When the point defect V$_{\mathrm{O}}$ (q = 0) (site 2 of 8) in monoclinic Al$_2$TaNbO$_8$ (Cm) (36-atom supercell) is calculated with HSE06, the calculated widest gap near the Fermi level is 2.984 eV and the calculated gap between filled and empty levels is 2.317 eV.
We ran BEEF-vdW on tetragonal Fe$_{12}$ZnInGe$_2$ (I4/mmm) (remark: doubtful: it includes the strain energy of another functional's geometry) and found that its energy of formation is 0.00 eV/atom.
We ran BEEF-vdW on the point defect V$_{\mathrm{Pt}}$ (q = 0) (next to 2 Ag, 8 Pt and 2 Zr) in tetragonal ZrPt$_6$Ag (P4/mmm) (32-atom supercell, elemental reference states) and found that its defect formation energy is 1.56 eV.
We ran PBEsol on the (100) surface of CdHgS2 (Pna21) (7.2 Å film) and found that its electron affinity is 4.62 eV.
We ran HISS on hexagonal Ta$_2$Mn$_3$Si(10-10) (P6$_3$/mmc) (thickness t = 8.3 Å) (remark: doubtful: the cells may be in different spin or electronic states, so their differences needn't come from the stated change) and found that its spin polarisation near the Fermi level is -20.70 %.
When monoclinic ZrTi$_2$N$_3$ (C2/m) is calculated with r2SCAN, the density of states within about 0.4 eV of the Fermi level is 0.400 states/eV per atom.
When MgZn2Se2Te (Cm) is calculated with r2SCAN, the volume is 25.9 Å³/atom.
When the point defect Ni$_{\mathrm{Fe}}$ (q = 0) in triclinic Fe$_4$Rh$_4$Ni$_5$ (P-1) (26-atom supercell) is calculated with HSE06, the density of states within about 0.4 eV of the Fermi level is 0.337 states/eV per atom, the spin polarisation near the Fermi level is -35.19 %, the net spin moment of the cell is 39.92 μB and the largest spin moment on one atom is 3.527 μB.
When the point defect V$_{\mathrm{Br}}$ (q = 0) in orthorhombic CsI$_2$Br (Pnma) (32-atom supercell) is calculated with r2SCAN, the net spin moment of the cell is 1 μB and the largest spin moment on one atom is 0.458 μB.
We ran PET-OMat-S (machine-learned potential) on the point defect V$_{\mathrm{Ni}}$ (q = 0) (site 2 of 3) in rhombohedral Mg$_2$LaNi$_9$ (R-3m) (36-atom supercell, elemental reference states) and found that its defect formation energy is 0.49 eV.
We ran vdW-DF3-opt2 on a (010) film of MgTiAu4 (about 9 Å thick ({001} on the underlying tetragonal axes), with Hg for the outermost Au) and found that its density of states within about 0.2 eV of the Fermi level is 0.808 states/eV per atom.
We ran r²SCAN+rVV10 on monoclinic CaV$_3$O$_8$(110) (C2/m) (thickness t = 14.0 Å) and found that its calculated band gap is 0.54 eV.